Relaxed structures from a DFT study of an Al vacancy near the interface of pseudomorphic Al0.5Ga0.5N on GaN(0001)

They can include metastable forms and reference structures, such as a clean host or a free molecule. Learned potentials proposed many of the starting structures, and made any amorphous part.

A periodic cell (Al39Ga120N160, charge +3), relaxed in HSE06:
319
Lattice="12.7344 0 0 0 11.0283 0 0 0 25.6158" pbc="T T T"
N 0.006 1.843 0.735
N 3.183 1.841 0.691
N 6.37 1.843 0.734
N 9.552 1.841 0.69
N 1.592 4.598 0.689
N 4.778 4.601 0.734
N 7.959 4.598 0.689
N 11.148 4.6 0.734
N 0.001 7.358 0.689
N 3.188 7.36 0.734
N 6.367 7.356 0.69
N 9.555 7.358 0.735
N 1.596 10.117 0.735
N 4.774 10.114 0.689
N 7.963 10.116 0.734
N 11.144 10.114 0.691
Ga 4.772 0.921 1.344
Ga 11.139 0.922 1.344
Ga 3.18 3.678 1.344
Ga 9.547 3.678 1.341
Ga 1.589 6.436 1.339
Ga 7.955 6.435 1.342
Ga 6.364 9.193 1.341
Ga 12.732 9.194 1.343
Ga 1.599 0.927 1.36
Ga 7.965 0.927 1.354
Ga 0.007 3.683 1.357
Ga 6.374 3.684 1.354
Ga 4.782 6.442 1.354
Ga 11.149 6.441 1.353
Ga 3.19 9.2 1.357
Ga 9.557 9.199 1.355
N 1.589 0.927 3.319
N 4.768 0.925 3.307
N 7.955 0.926 3.31
N 11.137 0.926 3.308
N 3.178 3.68 3.306
N 6.365 3.683 3.309
N 9.543 3.681 3.302
N 12.731 3.682 3.314
N 1.586 6.439 3.3
N 4.774 6.441 3.31
N 7.952 6.438 3.303
N 11.14 6.441 3.309
N 3.18 9.2 3.315
N 6.361 9.197 3.303
N 9.547 9.199 3.311
N 12.73 9.198 3.307
Ga 3.18 1.845 3.938
Ga 6.362 1.845 3.929
Ga 9.543 1.846 3.932
Ga 12.728 1.844 3.934
Ga 1.588 4.604 3.929
Ga 4.773 4.602 3.928
Ga 7.954 4.603 3.933
Ga 11.134 4.602 3.926
Ga 3.179 7.357 3.927
Ga 6.364 7.361 3.933
Ga 9.544 7.358 3.928
Ga 12.73 7.358 3.929
Ga 1.587 10.116 3.936
Ga 4.774 10.116 3.933
Ga 7.952 10.116 3.931
Ga 11.137 10.116 3.931
N 3.172 1.846 5.913
N 6.355 1.846 5.896
N 9.534 1.846 5.899
N 12.724 1.844 5.912
N 1.582 4.607 5.893
N 4.769 4.604 5.893
N 7.946 4.602 5.898
N 11.127 4.604 5.892
N 3.175 7.36 5.894
N 6.359 7.363 5.898
N 9.538 7.36 5.894
N 12.723 7.359 5.894
N 1.583 10.119 5.915
N 4.768 10.118 5.9
N 7.946 10.12 5.9
N 11.13 10.117 5.897
Ga 1.581 0.929 6.52
Ga 4.772 0.925 6.513
Ga 7.942 0.928 6.521
Ga 11.12 0.925 6.506
Ga 3.176 3.695 6.505
Ga 6.357 3.681 6.52
Ga 9.536 3.685 6.514
Ga 12.721 3.695 6.502
Ga 1.583 6.445 6.51
Ga 4.769 6.441 6.513
Ga 7.947 6.44 6.515
Ga 11.128 6.442 6.51
Ga 3.183 9.193 6.511
Ga 6.358 9.198 6.521
Ga 9.534 9.196 6.513
Ga 12.717 9.194 6.505
N 1.575 0.932 8.548
N 4.764 0.925 8.49
N 7.93 0.929 8.499
N 11.108 0.925 8.483
N 3.171 3.703 8.472
N 6.351 3.675 8.494
N 9.531 3.684 8.484
N 12.713 3.699 8.477
N 1.578 6.447 8.477
N 4.766 6.443 8.481
N 7.942 6.44 8.483
N 11.123 6.445 8.482
N 3.182 9.193 8.494
N 6.349 9.203 8.494
N 9.531 9.2 8.485
N 12.711 9.194 8.482
Ga 12.673 1.873 9.043
Ga 6.343 1.846 9.127
Ga 3.207 1.885 9.06
Ga 9.516 1.852 9.101
Ga 1.578 4.613 9.094
Ga 4.768 4.611 9.108
Ga 7.939 4.605 9.103
Ga 11.113 4.611 9.095
Ga 3.175 7.345 9.101
Ga 6.355 7.361 9.101
Ga 9.528 7.361 9.098
Ga 12.717 7.351 9.093
Ga 1.577 10.075 9.05
Ga 4.768 10.123 9.114
Ga 7.942 10.118 9.107
Ga 11.118 10.114 9.092
N 1.565 4.612 11.049
N 6.302 1.83 11.131
N 9.514 1.847 11.077
N 3.168 1.882 11.078
N 12.686 1.859 11.082
N 4.764 4.604 11.063
N 7.937 4.6 11.074
N 11.112 4.603 11.07
N 3.168 7.351 11.076
N 6.356 7.369 11.068
N 9.528 7.363 11.07
N 12.718 7.364 11.065
N 1.577 10.102 11.092
N 4.756 10.137 11.11
N 7.94 10.121 11.081
N 11.126 10.121 11.07
Ga 1.573 0.942 11.239
Ga 4.695 0.936 11.732
Ga 7.92 0.924 11.697
Ga 11.092 0.92 11.672
Ga 6.341 3.69 11.699
Ga 9.521 3.687 11.697
Ga 12.718 3.718 11.661
Ga 1.571 6.438 11.698
Ga 4.775 6.435 11.689
Ga 7.941 6.438 11.695
Ga 11.118 6.447 11.67
Ga 3.187 9.175 11.675
Ga 6.36 9.194 11.698
Ga 9.528 9.196 11.688
Ga 12.698 9.189 11.674
Ga 3.161 3.732 11.765
N 0.011 3.734 13.634
N 3.14 3.87 13.635
N 4.844 6.481 13.65
N 11.142 6.469 13.637
N 3.23 9.17 13.649
N 7.928 0.94 13.666
N 11.076 0.909 13.663
N 6.384 3.696 13.668
N 9.506 3.661 13.679
N 7.934 6.419 13.672
N 1.519 6.461 13.679
N 6.352 9.18 13.677
N 9.577 9.226 13.654
N 12.683 9.187 13.664
N 4.611 0.889 13.865
Al 1.613 4.618 14.23
Ga 4.747 4.6 14.234
Ga 6.37 1.893 14.334
Al 9.475 1.851 14.256
Ga 12.405 2.051 14.348
Al 7.945 4.607 14.26
Ga 11.091 4.65 14.267
Ga 3.204 7.262 14.26
Al 6.391 7.35 14.256
Al 12.687 7.326 14.251
Ga 9.532 7.37 14.272
Al 4.796 9.983 14.311
Ga 7.961 10.116 14.285
Al 11.12 10.115 14.269
Ga 1.605 9.732 14.364
N 3.377 1.139 14.472
N 3.31 1.337 15.715
N 9.548 1.819 16.147
N 1.557 4.59 16.146
N 12.689 7.335 16.146
N 0.064 1.851 16.178
N 4.844 4.629 16.223
N 7.944 4.573 16.157
N 11.187 4.606 16.221
N 3.224 7.348 16.225
N 6.374 7.327 16.153
N 9.591 7.369 16.229
N 4.79 10.013 16.18
N 1.62 10.063 16.215
N 8.009 10.129 16.239
N 11.12 10.093 16.155
N 6.452 1.864 16.262
Al 1.572 0.848 16.715
Ga 4.937 0.82 16.816
Al 8.014 0.915 16.825
Ga 11.121 0.891 16.83
Al 0.019 3.703 16.819
Al 6.404 3.69 16.827
Ga 9.552 3.672 16.816
Ga 7.976 6.418 16.819
Al 11.143 6.431 16.812
Ga 1.564 6.474 16.814
Al 4.83 6.469 16.805
Ga 6.422 9.146 16.837
Al 3.232 9.15 16.837
Al 9.564 9.184 16.813
Ga 12.684 9.158 16.841
Ga 3.197 4.015 16.874
N 1.672 0.947 18.584
N 4.761 0.899 18.725
N 8.02 0.937 18.702
N 0.049 3.691 18.685
N 3.168 3.66 18.729
N 6.421 3.699 18.703
N 4.826 6.454 18.69
N 11.193 6.451 18.693
N 3.234 9.203 18.699
N 9.605 9.21 18.695
N 11.14 0.903 18.757
N 9.537 3.656 18.761
N 1.571 6.414 18.757
N 7.946 6.414 18.766
N 6.36 9.169 18.774
N 12.72 9.175 18.767
Ga 0.039 1.842 19.331
Al 3.201 1.829 19.315
Ga 1.622 10.116 19.336
Al 4.791 10.095 19.349
Ga 6.407 1.848 19.354
Al 9.566 1.84 19.356
Al 1.579 4.598 19.357
Ga 4.83 4.612 19.368
Al 7.977 4.595 19.355
Ga 11.159 4.601 19.354
Al 0.003 7.346 19.357
Ga 3.208 7.348 19.36
Al 6.384 7.346 19.358
Ga 9.574 7.358 19.356
Ga 7.992 10.113 19.363
Al 11.148 10.104 19.357
N 3.161 1.82 21.192
N 9.534 1.819 21.231
N 1.572 4.575 21.224
N 7.939 4.575 21.233
N 6.343 7.331 21.235
N 12.713 7.335 21.232
N 4.754 10.094 21.223
N 11.121 10.092 21.231
N 0.055 1.854 21.274
N 6.409 1.855 21.293
N 4.816 4.613 21.299
N 11.189 4.613 21.296
N 3.225 7.371 21.299
N 9.595 7.371 21.301
N 1.637 10.139 21.277
N 8.004 10.128 21.304
Al 1.615 0.927 21.876
Ga 4.776 0.916 21.878
Al 7.98 0.923 21.883
Ga 11.15 0.915 21.881
Al 0.018 3.678 21.878
Ga 3.185 3.667 21.88
Al 6.389 3.68 21.884
Ga 9.554 3.672 21.886
Ga 1.593 6.43 21.887
Al 4.793 6.441 21.888
Ga 7.962 6.428 21.886
Al 11.16 6.438 21.885
Ga 0.003 9.19 21.88
Al 3.202 9.199 21.876
Ga 6.37 9.186 21.884
Al 9.57 9.194 21.887
N 1.638 0.944 23.759
N 4.747 0.905 23.822
N 8.002 0.944 23.767
N 11.121 0.905 23.826
N 0.044 3.696 23.762
N 3.157 3.657 23.823
N 6.409 3.699 23.767
N 9.526 3.66 23.831
N 1.566 6.415 23.83
N 7.933 6.418 23.831
N 4.817 6.456 23.77
N 11.187 6.456 23.769
N 3.225 9.216 23.761
N 6.34 9.175 23.829
N 9.595 9.214 23.77
N 12.712 9.176 23.826
Ga 0.016 1.844 24.406
Al 3.187 1.839 24.414
Ga 6.38 1.844 24.404
Al 9.556 1.84 24.412
Al 1.595 4.594 24.412
Ga 4.788 4.601 24.405
Al 7.963 4.597 24.413
Ga 11.157 4.601 24.404
Al 0.003 7.354 24.412
Ga 3.196 7.361 24.405
Al 6.37 7.354 24.413
Ga 9.564 7.359 24.406
Ga 1.606 10.118 24.404
Al 4.777 10.111 24.41
Ga 7.972 10.116 24.404
Al 11.148 10.112 24.412

A periodic cell (Al39Ga120N160, charge +3), relaxed in HSE06:
319
Lattice="12.7344 0 0 0 11.0283 0 0 0 25.6158" pbc="T T T"
N 0.005 1.846 0.735
N 3.182 1.844 0.692
N 6.369 1.846 0.734
N 9.552 1.843 0.69
N 1.592 4.6 0.69
N 4.777 4.602 0.734
N 7.958 4.601 0.689
N 11.148 4.603 0.735
N 0 7.36 0.69
N 3.187 7.362 0.734
N 6.366 7.357 0.689
N 9.554 7.36 0.735
N 1.596 10.119 0.737
N 4.773 10.116 0.69
N 7.962 10.117 0.734
N 11.144 10.116 0.69
Ga 4.771 0.923 1.344
Ga 11.14 0.923 1.343
Ga 3.18 3.679 1.345
Ga 9.547 3.68 1.341
Ga 1.588 6.437 1.341
Ga 7.955 6.437 1.342
Ga 6.363 9.193 1.34
Ga 12.731 9.194 1.344
Ga 1.598 0.929 1.36
Ga 7.966 0.928 1.353
Ga 0.007 3.685 1.358
Ga 6.373 3.686 1.354
Ga 4.781 6.442 1.354
Ga 11.149 6.443 1.355
Ga 3.189 9.2 1.357
Ga 9.557 9.199 1.354
N 1.593 0.921 3.32
N 4.772 0.919 3.306
N 7.96 0.921 3.308
N 11.143 0.92 3.307
N 0.001 3.677 3.316
N 3.181 3.674 3.307
N 6.368 3.679 3.309
N 9.548 3.677 3.302
N 1.59 6.432 3.303
N 4.776 6.434 3.31
N 7.956 6.433 3.302
N 11.144 6.435 3.311
N -0.001 9.19 3.308
N 3.183 9.191 3.316
N 6.365 9.188 3.3
N 9.552 9.192 3.309
Ga -0.001 1.838 3.936
Ga 3.185 1.839 3.938
Ga 6.368 1.84 3.928
Ga 9.549 1.84 3.93
Ga 1.593 4.597 3.933
Ga 4.776 4.595 3.929
Ga 7.958 4.596 3.933
Ga 11.139 4.596 3.929
Ga 3.183 7.348 3.93
Ga 0.001 7.351 3.932
Ga 6.367 7.352 3.933
Ga 9.548 7.352 3.928
Ga 1.591 10.109 3.934
Ga 4.778 10.108 3.93
Ga 7.957 10.109 3.926
Ga 11.141 10.109 3.93
N 0 1.833 5.915
N 3.181 1.833 5.913
N 6.367 1.836 5.892
N 9.547 1.835 5.895
N 1.591 4.591 5.901
N 4.773 4.589 5.896
N 7.954 4.59 5.897
N 11.138 4.59 5.897
N -0.001 7.344 5.899
N 3.183 7.34 5.899
N 6.363 7.344 5.897
N 9.546 7.347 5.894
N 1.59 10.105 5.912
N 4.777 10.101 5.894
N 7.956 10.104 5.891
N 11.139 10.104 5.896
Ga 1.592 0.914 6.519
Ga 4.784 0.909 6.505
Ga 7.955 0.912 6.511
Ga 11.131 0.912 6.505
Ga 3.184 3.678 6.512
Ga 6.363 3.671 6.52
Ga 9.544 3.672 6.514
Ga 12.73 3.681 6.51
Ga 1.59 6.427 6.519
Ga 4.776 6.422 6.521
Ga 7.955 6.427 6.516
Ga 11.134 6.429 6.512
Ga 3.191 9.177 6.504
Ga 6.369 9.18 6.513
Ga 9.543 9.183 6.512
Ga 12.725 9.18 6.505
N 1.591 0.908 8.547
N 4.788 0.9 8.472
N 7.955 0.905 8.479
N 11.129 0.908 8.482
N 3.18 3.672 8.489
N 6.355 3.667 8.493
N 9.541 3.667 8.483
N 12.729 3.682 8.494
N 1.588 6.417 8.496
N 4.773 6.41 8.498
N 7.953 6.422 8.483
N 11.132 6.426 8.485
N 3.19 9.166 8.479
N 6.367 9.173 8.478
N 9.544 9.181 8.483
N 12.721 9.171 8.482
Ga 12.693 1.85 9.049
Ga 1.591 10.049 9.043
Ga 3.234 1.843 9.059
Ga 6.372 1.827 9.108
Ga 9.533 1.832 9.096
Ga 1.595 4.584 9.112
Ga 4.77 4.578 9.126
Ga 7.949 4.587 9.103
Ga 11.121 4.593 9.097
Ga 3.187 7.328 9.103
Ga 6.366 7.339 9.106
Ga 9.537 7.345 9.1
Ga 12.725 7.331 9.095
Ga 4.785 10.093 9.097
Ga 7.95 10.097 9.103
Ga 11.129 10.096 9.092
N 4.777 10.082 11.05
N 3.213 1.812 11.076
N 6.366 1.826 11.062
N 9.549 1.831 11.066
N 12.718 1.838 11.09
N 4.734 4.548 11.13
N 1.6 4.569 11.111
N 7.945 4.583 11.073
N 11.126 4.588 11.073
N 3.178 7.327 11.081
N 6.356 7.325 11.075
N 9.536 7.344 11.073
N 12.731 7.337 11.071
N 1.589 10.068 11.081
N 7.948 10.094 11.073
N 11.14 10.102 11.069
Ga 1.601 0.902 11.238
Ga 7.949 0.905 11.688
Ga 11.117 0.903 11.674
Ga 3.157 3.605 11.731
Ga 6.363 3.648 11.699
Ga 9.53 3.665 11.691
Ga 12.715 3.692 11.673
Ga 1.587 6.426 11.692
Ga 4.774 6.403 11.694
Ga 7.948 6.416 11.702
Ga 11.123 6.431 11.675
Ga 3.215 9.166 11.664
Ga 6.362 9.166 11.705
Ga 9.536 9.181 11.688
Ga 12.71 9.169 11.67
Ga 4.809 0.874 11.766
N 4.903 0.789 13.636
N 8.019 0.921 13.646
N 12.727 3.742 13.649
N 11.15 6.47 13.642
N 3.243 9.176 13.638
N 11.117 0.905 13.662
N 6.391 3.67 13.667
N 9.512 3.654 13.674
N 1.552 6.434 13.679
N 4.796 6.39 13.665
N 7.931 6.394 13.679
N 6.354 9.11 13.678
N 9.589 9.213 13.651
N 12.698 9.179 13.662
N 3.067 3.558 13.863
Ga 6.352 1.793 14.233
Al 4.822 10.116 14.23
Al 9.504 1.844 14.252
Ga 4.831 4.566 14.333
Al 7.948 4.585 14.261
Al 1.487 4.676 14.311
Ga 11.066 4.657 14.277
Ga 3.219 7.3 14.282
Al 6.376 7.319 14.255
Al 12.693 7.334 14.254
Ga 9.525 7.368 14.271
Ga 1.62 9.745 14.349
Ga 7.949 10.103 14.254
Al 11.124 10.113 14.266
Ga 12.424 2.047 14.367
N 2.666 2.362 14.472
N 2.803 2.208 15.714
N 9.533 1.845 16.146
N 12.69 7.383 16.145
N 4.758 10.087 16.148
N 6.43 1.879 16.222
N 12.714 1.9 16.218
N 7.929 4.584 16.158
N 11.158 4.646 16.227
N 1.51 4.668 16.179
N 6.344 7.333 16.154
N 3.213 7.401 16.233
N 9.574 7.388 16.228
N 7.991 10.143 16.224
N 11.107 10.118 16.152
N 1.634 10.17 16.183
N 4.832 4.655 16.261
Al 1.519 0.948 16.721
Al 8.011 0.934 16.801
Ga 11.091 0.916 16.841
Al 6.393 3.699 16.827
Ga 9.536 3.694 16.822
Al 12.714 3.752 16.842
Ga 3.171 3.871 16.817
Ga 7.959 6.431 16.816
Ga 1.562 6.51 16.836
Al 4.799 6.481 16.825
Al 11.133 6.47 16.813
Al 3.22 9.214 16.824
Ga 6.407 9.153 16.811
Al 9.549 9.204 16.804
Ga 12.683 9.209 16.831
Ga 5.076 0.762 16.878
N 1.653 0.983 18.589
N 4.751 0.921 18.731
N 8.003 0.959 18.687
N 0.032 3.723 18.702
N 3.152 3.681 18.725
N 6.408 3.716 18.703
N 4.809 6.48 18.702
N 11.183 6.48 18.694
N 3.219 9.237 18.689
N 9.592 9.232 18.689
N 11.121 0.923 18.767
N 9.524 3.678 18.766
N 1.561 6.448 18.77
N 7.932 6.434 18.764
N 6.341 9.191 18.757
N 12.714 9.207 18.757
Ga 0.018 1.871 19.339
Al 3.182 1.865 19.317
Ga 1.61 10.151 19.334
Ga 6.409 1.881 19.368
Al 9.551 1.86 19.357
Al 1.581 4.623 19.35
Ga 4.798 4.627 19.355
Al 7.962 4.617 19.355
Ga 11.144 4.631 19.362
Ga 3.195 7.379 19.363
Al 6.37 7.366 19.355
Ga 9.561 7.38 19.353
Al 12.728 7.375 19.358
Al 4.774 10.104 19.359
Ga 7.978 10.133 19.353
Al 11.136 10.126 19.356
N 3.153 1.835 21.194
N 9.521 1.835 21.232
N 1.565 4.594 21.223
N 7.928 4.592 21.233
N 6.336 7.35 21.232
N 12.703 7.355 21.233
N 4.745 10.11 21.226
N 11.113 10.107 21.23
N 0.044 1.871 21.279
N 6.401 1.871 21.299
N 4.806 4.629 21.294
N 11.178 4.632 21.302
N 3.217 7.392 21.301
N 9.585 7.388 21.299
N 7.994 10.144 21.297
N 1.628 10.157 21.276
Al 1.606 0.944 21.878
Ga 4.766 0.932 21.881
Al 7.973 0.936 21.887
Ga 11.14 0.93 21.881
Al 0.011 3.697 21.877
Ga 3.176 3.686 21.879
Al 6.377 3.699 21.885
Ga 9.544 3.688 21.888
Ga 1.584 6.447 21.885
Ga 7.954 6.445 21.885
Al 4.784 6.456 21.883
Al 11.151 6.457 21.886
Al 3.191 9.215 21.88
Ga 6.364 9.2 21.885
Al 9.561 9.209 21.884
Ga 12.73 9.207 21.881
N 4.742 0.914 23.824
N 11.116 0.914 23.826
N 1.633 0.954 23.761
N 7.997 0.952 23.769
N 0.039 3.707 23.762
N 3.152 3.666 23.823
N 6.404 3.709 23.767
N 9.521 3.669 23.832
N 1.561 6.425 23.829
N 7.928 6.427 23.83
N 4.812 6.465 23.767
N 11.181 6.467 23.77
N 3.219 9.226 23.764
N 6.335 9.184 23.829
N 9.59 9.224 23.768
N 12.707 9.186 23.826
Al 3.182 1.848 24.415
Al 9.552 1.848 24.412
Ga 0.011 1.854 24.405
Ga 6.375 1.854 24.405
Al 1.591 4.603 24.411
Ga 4.783 4.61 24.404
Al 7.958 4.605 24.413
Ga 11.153 4.611 24.404
Al -0.001 7.363 24.412
Ga 3.192 7.369 24.404
Al 6.365 7.361 24.412
Ga 9.559 7.368 24.406
Ga 1.601 10.128 24.407
Al 4.773 10.12 24.412
Ga 7.968 10.124 24.405
Al 11.143 10.12 24.412

A periodic cell (Al39Ga120N160, charge +2, net moment 1 μB), relaxed in HSE06:
319
Lattice="12.7344 0 0 0 11.0283 0 0 0 25.6158" pbc="T T T"
N 0.006 1.84 0.731
N 3.184 1.837 0.687
N 6.371 1.84 0.729
N 9.553 1.837 0.686
N 1.593 4.593 0.685
N 4.779 4.596 0.729
N 7.959 4.594 0.684
N 11.149 4.596 0.729
N 0.002 7.353 0.684
N 3.188 7.355 0.727
N 6.367 7.352 0.685
N 9.555 7.354 0.731
N 1.597 10.113 0.732
N 4.775 10.11 0.685
N 7.963 10.111 0.731
N 11.145 10.11 0.688
Ga 4.772 0.918 1.338
Ga 7.966 0.923 1.349
Ga 11.14 0.918 1.339
Ga 3.181 3.674 1.338
Ga 6.374 3.68 1.349
Ga 9.547 3.675 1.335
Ga 1.59 6.432 1.333
Ga 4.782 6.438 1.348
Ga 7.955 6.431 1.336
Ga 11.15 6.438 1.347
Ga 6.364 9.188 1.336
Ga 12.733 9.189 1.338
Ga 1.599 0.923 1.353
Ga 0.007 3.68 1.351
Ga 3.191 9.195 1.35
Ga 9.557 9.195 1.35
N 1.589 0.927 3.315
N 4.768 0.925 3.303
N 7.955 0.926 3.307
N 11.137 0.926 3.304
N 3.179 3.68 3.302
N 6.365 3.683 3.306
N 9.543 3.682 3.298
N 12.732 3.682 3.311
N 1.587 6.439 3.297
N 4.774 6.441 3.306
N 7.952 6.439 3.299
N 11.14 6.441 3.305
N 3.181 9.199 3.311
N 6.361 9.197 3.299
N 9.547 9.199 3.309
N 12.73 9.198 3.304
Ga 3.181 1.845 3.935
Ga 6.362 1.845 3.928
Ga 9.543 1.847 3.931
Ga 12.729 1.844 3.932
Ga 1.589 4.604 3.927
Ga 4.773 4.602 3.926
Ga 7.954 4.603 3.932
Ga 11.134 4.603 3.924
Ga 3.18 7.358 3.926
Ga 6.364 7.361 3.932
Ga 9.544 7.359 3.927
Ga 12.73 7.359 3.927
Ga 1.588 10.116 3.934
Ga 4.774 10.117 3.931
Ga 7.952 10.117 3.931
Ga 11.137 10.116 3.93
N 3.172 1.85 5.909
N 6.355 1.85 5.894
N 12.723 1.848 5.909
N 9.534 1.85 5.898
N 1.582 4.611 5.89
N 4.77 4.608 5.891
N 7.946 4.607 5.896
N 11.127 4.608 5.89
N 3.175 7.365 5.892
N 6.359 7.369 5.896
N 9.538 7.365 5.892
N 12.723 7.364 5.892
N 1.584 10.123 5.912
N 4.768 10.123 5.898
N 7.946 10.124 5.899
N 11.129 10.12 5.896
Ga 1.582 0.933 6.522
Ga 4.771 0.93 6.516
Ga 7.941 0.932 6.526
Ga 11.12 0.929 6.509
Ga 3.176 3.699 6.507
Ga 6.357 3.685 6.523
Ga 9.536 3.69 6.517
Ga 12.72 3.698 6.503
Ga 1.583 6.45 6.511
Ga 4.769 6.446 6.515
Ga 7.947 6.445 6.518
Ga 11.128 6.447 6.513
Ga 3.183 9.199 6.516
Ga 6.356 9.204 6.526
Ga 9.534 9.201 6.517
Ga 12.717 9.199 6.508
N 1.575 0.94 8.543
N 4.763 0.934 8.489
N 7.927 0.937 8.502
N 11.107 0.933 8.484
N 3.171 3.709 8.472
N 6.351 3.681 8.493
N 9.53 3.692 8.484
N 12.712 3.706 8.475
N 7.941 6.449 8.483
N 1.578 6.457 8.475
N 4.766 6.453 8.479
N 11.123 6.453 8.482
N 3.183 9.203 8.495
N 6.346 9.214 8.497
N 9.529 9.208 8.487
N 12.711 9.203 8.482
Ga 12.674 1.879 9.05
Ga 3.207 1.892 9.071
Ga 6.339 1.852 9.141
Ga 9.514 1.86 9.109
Ga 1.577 4.622 9.097
Ga 4.768 4.62 9.111
Ga 7.938 4.613 9.109
Ga 11.113 4.619 9.101
Ga 3.175 7.356 9.107
Ga 6.354 7.373 9.109
Ga 9.528 7.369 9.106
Ga 12.717 7.361 9.101
Ga 1.578 10.085 9.06
Ga 4.766 10.137 9.132
Ga 7.939 10.126 9.118
Ga 11.118 10.122 9.101
N 1.562 4.625 11.045
N 6.294 1.84 11.136
N 3.166 1.896 11.083
N 9.511 1.857 11.081
N 12.684 1.867 11.079
N 4.767 4.618 11.058
N 7.937 4.612 11.074
N 11.112 4.614 11.071
N 3.167 7.364 11.075
N 6.356 7.385 11.07
N 9.528 7.374 11.073
N 12.718 7.379 11.067
N 1.577 10.115 11.092
N 7.937 10.132 11.087
N 11.126 10.131 11.074
N 4.752 10.161 11.122
Ga 1.573 0.955 11.259
Ga 7.912 0.937 11.713
Ga 11.09 0.93 11.685
Ga 6.341 3.701 11.708
Ga 9.52 3.698 11.705
Ga 12.718 3.727 11.667
Ga 1.572 6.449 11.708
Ga 4.774 6.447 11.698
Ga 7.937 6.451 11.706
Ga 11.12 6.459 11.681
Ga 3.188 9.188 11.69
Ga 6.352 9.21 11.72
Ga 9.526 9.207 11.7
Ga 12.702 9.202 11.692
Ga 4.683 0.959 11.79
Ga 3.162 3.75 11.769
N 0.011 3.735 13.63
N 3.146 3.917 13.624
N 4.844 6.5 13.647
N 11.15 6.484 13.643
N 11.076 0.92 13.669
N 7.917 0.955 13.675
N 6.392 3.709 13.664
N 9.508 3.672 13.681
N 7.931 6.434 13.678
N 1.518 6.474 13.677
N 3.23 9.181 13.651
N 6.336 9.203 13.692
N 9.577 9.237 13.66
N 12.7 9.215 13.676
N 4.586 0.92 13.917
Al 1.61 4.629 14.238
Ga 4.759 4.619 14.243
Ga 6.328 1.902 14.345
Al 9.469 1.86 14.266
Al 7.944 4.616 14.266
Ga 11.097 4.658 14.272
Ga 3.204 7.28 14.268
Al 12.701 7.346 14.266
Al 6.381 7.369 14.269
Ga 9.534 7.379 14.28
Al 4.772 10.044 14.329
Ga 7.952 10.129 14.295
Al 11.124 10.124 14.279
Ga 12.419 2.052 14.363
Ga 1.63 9.801 14.378
N 3.311 1.217 14.538
N 3.289 1.607 15.905
N 1.571 4.557 16.137
N 0.069 1.839 16.191
N 9.547 1.814 16.154
N 4.84 4.601 16.214
N 7.948 4.57 16.159
N 11.19 4.602 16.222
N 3.225 7.344 16.225
N 6.359 7.317 16.163
N 12.707 7.326 16.156
N 9.593 7.365 16.234
N 4.777 10.027 16.198
N 1.633 10.077 16.234
N 8.006 10.121 16.246
N 11.124 10.086 16.162
N 6.441 1.852 16.272
Al 1.635 0.876 16.733
Ga 3.217 3.668 16.68
Ga 4.875 0.842 16.829
Al 8 0.911 16.825
Ga 11.132 0.887 16.832
Al 0.032 3.696 16.811
Al 6.398 3.682 16.817
Ga 9.554 3.669 16.817
Ga 1.596 6.414 16.806
Al 4.805 6.419 16.801
Ga 7.968 6.416 16.817
Al 11.153 6.429 16.811
Al 3.232 9.145 16.842
Ga 6.401 9.145 16.837
Al 9.565 9.181 16.816
Ga 12.705 9.155 16.84
N 1.665 0.93 18.616
N 8.021 0.926 18.706
N 3.172 3.608 18.663
N 0.049 3.677 18.681
N 6.424 3.686 18.699
N 4.824 6.437 18.689
N 11.194 6.441 18.694
N 3.234 9.189 18.708
N 9.606 9.2 18.699
N 4.768 0.881 18.754
N 11.139 0.891 18.762
N 9.539 3.647 18.763
N 1.576 6.395 18.753
N 7.947 6.404 18.767
N 6.36 9.155 18.779
N 12.721 9.161 18.771
Ga 0.043 1.829 19.329
Al 3.204 1.818 19.319
Ga 6.404 1.837 19.348
Al 1.614 4.564 19.307
Ga 4.795 4.576 19.316
Al 7.972 4.584 19.347
Ga 11.167 4.59 19.346
Al 0.012 7.329 19.346
Ga 3.208 7.331 19.349
Al 6.378 7.329 19.349
Ga 1.622 10.106 19.337
Al 9.567 1.829 19.351
Ga 9.575 7.346 19.35
Al 4.792 10.084 19.351
Ga 7.989 10.101 19.358
Al 11.152 10.093 19.353
N 3.162 1.807 21.203
N 9.535 1.81 21.232
N 1.58 4.558 21.198
N 7.94 4.566 21.23
N 6.345 7.319 21.232
N 12.716 7.322 21.227
N 4.755 10.079 21.23
N 11.123 10.081 21.232
N 0.054 1.843 21.278
N 6.412 1.845 21.295
N 4.811 4.597 21.274
N 11.192 4.603 21.294
N 3.226 7.358 21.296
N 9.597 7.361 21.3
N 1.637 10.125 21.284
N 8.005 10.117 21.305
Al 1.615 0.915 21.872
Ga 4.778 0.904 21.871
Al 7.98 0.914 21.877
Ga 11.152 0.906 21.874
Al 0.026 3.67 21.862
Ga 3.188 3.657 21.867
Al 6.383 3.672 21.867
Ga 9.556 3.663 21.877
Ga 1.596 6.41 21.867
Al 4.792 6.422 21.869
Ga 7.963 6.418 21.877
Al 11.163 6.428 21.875
Ga 0.006 9.176 21.873
Al 3.202 9.184 21.871
Ga 6.371 9.172 21.877
Al 9.571 9.185 21.88
N 1.638 0.935 23.76
N 4.748 0.896 23.822
N 8.004 0.936 23.766
N 11.122 0.897 23.825
N 3.158 3.65 23.818
N 0.048 3.69 23.754
N 6.409 3.693 23.759
N 9.527 3.653 23.827
N 1.567 6.405 23.82
N 4.818 6.446 23.76
N 7.934 6.41 23.827
N 11.188 6.449 23.764
N 3.226 9.206 23.761
N 6.341 9.166 23.828
N 9.596 9.207 23.768
N 12.712 9.167 23.824
Ga 0.017 1.838 24.397
Al 3.188 1.832 24.405
Ga 6.38 1.839 24.394
Al 9.557 1.833 24.405
Al 1.597 4.587 24.403
Ga 4.788 4.593 24.395
Al 7.963 4.589 24.403
Ga 11.16 4.593 24.394
Al 0.006 7.346 24.402
Ga 3.197 7.35 24.392
Al 6.37 7.345 24.403
Ga 9.565 7.351 24.398
Ga 1.607 10.109 24.397
Al 4.779 10.103 24.403
Ga 7.973 10.109 24.397
Al 11.149 10.104 24.406
